Simulation summary

At the r²SCAN level, an O atom (bonded to 1 In, 1 Ga and 1 Zn; to 1 In, 1 Ga and 2 Zn without the defect; 2.70 Å from the defect) at interstitial H (charge +1; as a hydroxyl; nearest metals Ga at 2.4 Å, Zn at 2.6 Å, In at 2.7 Å, Ga at 3.2 Å and Zn at 3.3 Å) in amorphous InGaZnO4 of low density (4.75 g/cm³) (remark: such values missed their lab check; a learned potential made the glass; includes a lasting rearrangement of the glass) shows a ¹⁷O QCC (C_Q) of 4.78 MHz and an asymmetry parameter of the nuclear quadrupole interaction of 0.62. At the RPBE//r²SCAN+rVV10 level, the ligand transfer Cl* + Hacnac → acnac* + HCl (acnac = 4-iminopent-2-en-2-olate), which hands acnac to a top Cu atom (originally bonded to 3 Cl) on CuCl (110) (1.60 nm² cell) (remark: not checked against measurements; other bonds change too; the whole slab distorted, so it may not be the real surface) shows an adsorption energy E_ads prior to reaction, with negative values for exothermic adsorption of 0.17 eV. According to r²SCAN+rVV10, the band of the antisymmetric N-C stretch of CH2 bonded to C and N (mixed with the skeletal bend at CH2 bonded to two C; 2 modes per cell) at the reacting site after the step O-H* + SiMe3(NC4H8) → O-SiMe2(NC4H8)* + CH4 on amorphous SiO2 with 4.1 OH per nm² (1.5 nm² cell) (remark: not checked against measurements; one small patch, and a learned potential made the glass; the product may have lower forms) has an integrated IR absorption intensity per cell, polarised along the surface normal of 32 km/mol. According to r²SCAN, interstitial O in amorphous In-Zn oxide (In:Zn = 1:1) (at a site where it rests at charge 0 as a peroxide ion, with O bonded to Zn at 1.96 Å, Zn at 2.09 Å, and O bonded to Zn at 2.06 Å, In at 2.13 Å, Fermi level at the conduction band minimum, against ½O2) (remark: a learned potential made the glass; not checked against measurements, and a related check on crystals missed; a single hole may be bound too weakly; one site in one model) has an E_f (q = -1) of 0.50 eV. At the optB86b-vdW on r²SCAN geometries level, Nb migration by the interstitial mechanism in ZrB2 in P6/mmm (remark: not checked against measurements; may not be converged with the cell's size) shows a formation energy of the highest transition state for Nb migration, referenced to bulk Nb of 14.43 eV. According to HSE06, N on O's site in Si2N2O in Cmc21 (net spin 2 μB at charge +1 and 1 μB at charge 0, in a metastable form at charge 0) (remark: the carrier changes its orbital on the way; such barriers missed their lab check, and real ones can be far lower) has a hole capture barrier Eb (classical, CCD, initial charge state q = 0) of 0.09 eV. At the PW6B95-D3(BJ)//ωB97X-D3(BJ) level, the product-side complex on the gas-phase ligand-exchange pathway from SiH2F2 + AlH3 to SiH3F + AlH2F (singlet) (remark: not checked against measurements) shows an enthalpy relative to the separated reactants at 298 K of -91.4 kJ mol⁻¹. At the ωB97M-V//r²SCAN+rVV10 level, the reaction Al* + 3 F* + 2 Hacnac(g) → Al vacancy + AlF(acnac)2(g) + 2 HF(g) (acnac = 4-iminopent-2-en-2-olate) at a top Al atom (originally bonded to 3 F and 3 O) on fluorinated α-Al2O3(0001), with 10.2 F per nm² (in a rebuilt form of the surface, 1.37 nm² cell) (remark: r2SCAN+rVV10 missed its lab check on which materials etch; the surface has many rebuilt forms, and lower ones may exist) shows a ΔE_rxn per atom removed (overall reaction) of 3.76 eV. At the r²SCAN level, Ni substituting for Ru at the RuAl(110)/N-terminated TiN(111) coincidence interface (substituting on the most open Ru site, one solute atom per 1.64 nm², matched at 13:21 surface cells, rotated by 11.3°, TiN strained by 1.7% and -1.2%) (remark: not checked against measurements; an idealized interface, with no sites tried inside the TiN) shows a ΔE_seg from a substitutional site in bulk RuAl (negative = attractive) of 0.08 eV. According to a mean-field microkinetic model on rev-vdW-DF2 (worse than guessing on published processes), thermal ALD of molybdenum on Mo(110) with Mo(CH2CHCHCH2)3 as the precursor, followed by O3 and then H2 (doses: 10 Pa for 2 s then 100 Pa for 10 s then 100 Pa for 10 s, with 5 s purges) (remark: this model missed its lab check; depends on steps whose barriers are unknown; the precursor already loosens a ligand as it lands; the model has no sink for the precursor's carbon, so any that stays limits growth; saturation is unsure, as dense layers rebuild the surface; self-limited growth) has a net GPC (Mo, 400 °C) of 1.3 atoms/nm². According to HSE06, the Ta–Zr complex (Ta_Hf–Zr_Hf) in monoclinic hafnium(IV) oxide in P2_1/c (charge -1, spin 1, about C1 symmetry, nucleus: Hf with 7 O at 2.06 to 2.25 Å, 3.39 Å from the atom with the most spin) (remark: hardly checked against measurements for such a metal; the isotropic part lacks core polarization) has a ¹⁷⁷Hf HFC principal value Aii (lowest in magnitude) of 7.82 MHz, a ¹⁷⁷Hf HFC principal value Aii (second largest in magnitude) of 8.33 MHz and a ¹⁷⁷Hf A-tensor eigenvalue of largest magnitude of 8.50 MHz. At the HSE06 level, the C–F complex (C_O–F_O) in hafnium zirconate in Pc (polar orthorhombic phase, Hf and Zr in alternate (001) planes, charge 0, spin 1/2, on the O site with 1 Hf and 2 Zr at a mean 2.11 Å and the O site with 2 Hf and 2 Zr at a mean 2.19 Å, about C1 symmetry, nucleus: Zr with 6 O at 2.04 to 2.32 Å and 1 C at 2.22 Å, 2.22 Å from the atom with the most spin) (remark: this charge is never the stable one) shows a quadrupole interaction constant eQV_zz/h for zirconium-91 of -20.2 MHz, a nuclear quadrupole coupling asymmetry η of 0.78, a spin-up minus spin-down electron count in the atom's Voronoi cell of 0.060 electrons, a s-projected spin magnetization within the atom's PAW sphere of 0.008 electrons, a p-projected spin magnetization within the atom's PAW sphere of 0.003 electrons and an integrated d spin density inside the atomic PAW sphere of 0.039 electrons. At the transition-state theory with Eckart tunneling on r²SCAN-D4//ωB97X-D3(BJ) level, gas-phase H2S activation by Ni(CO)3 through oxidative addition to yield NiH(SH)(CO)3 (remark: the same calculation in ωB97M-V missed its lab check on rates; may be far slower at low pressure) shows a log₁₀[k∞(100 °C)/(cm³ molec⁻¹ s⁻¹)] of -25.2, a log₁₀[k∞(200 °C)/(cm³ molec⁻¹ s⁻¹)] of -22.6, a log₁₀[k∞(300 °C)/(cm³ molec⁻¹ s⁻¹)] of -20.8 and a log₁₀[k∞(400 °C)/(cm³ molec⁻¹ s⁻¹)] of -19.6. At the RPBE on rescaled PBEsol geometries level, the H adatom on the (111) surface of iridium in Fm-3m (unreconstructed, with the B step (close-packed, with a triangular microfacet), on the vicinal (332) surface with terraces 12.5 Å wide, one H per 8.1 Å of step) (remark: the same calculation in r2SCAN+rVV10 missed its lab check; a single point with large forces left, so relaxing it would change the energy) shows an energy gain on moving from the preferred terrace site to the preferred step site (positive if more stable at the step) of 0.08 eV, a change in step line energy upon H segregation from the terrace to the step edge of -10 meV/Å, a log₁₀ of the step/terrace Boltzmann population ratio per site at 25 °C (lowest-energy site of each, dilute limit) of 1.4, a log₁₀ of the step/terrace Boltzmann population ratio per site at 200 °C (lowest-energy site of each, dilute limit) of 0.9 and a log₁₀ of the step/terrace Boltzmann population ratio per site at 400 °C (lowest-energy site of each, dilute limit) of 0.6. At the TASK level, a Ge vacancy near the Si(001)/pseudomorphic Ge interface (8.0 Å into the Ge from interface 1, at a site bonded to 4 Ge) (remark: one site in one model; one charge is only metastable; the same calculation in HSE06 missed its lab check) shows a thermodynamic transition level ε(0/-1) relative to the Ge valence band maximum of -0.02 eV. At the r²SCAN level, an H atom (of a hydroxyl; nearest O at 0.995 and 1.65 Å; its O has Zn at 2.04 Å (which has 4 O), Zn at 2.12 Å (5 O), Zn at 2.34 Å (4 O)) at interstitial H (charge -1; as a hydroxyl; nearest metals Zn at 2.3 Å, Zn at 2.4 Å, Zn at 2.5 Å, Ga at 2.5 Å and Zn at 2.7 Å) in amorphous Ga-Zn oxide (Ga:Zn = 1:5) (remark: such values missed their lab check, which had only other elements; a learned potential made the glass; metals trap two of the electrons, and in HSE06 such forms are almost never as stable as charge +1; includes a lasting rearrangement of the glass) shows a ²H quadrupole coupling constant C_Q of 0.202 MHz and an asymmetry parameter of the nuclear quadrupole interaction of 0.05.